Simulation summary

When an interstitial nitrogen atom (N_i) in gallium arsenide (GaAs) (charge state -1, Cs symmetry) is calculated with PBEsol at r2SCAN's lattice, the N–As bond length at the defect (64-site supercell, single k-point) is 1.855 Å.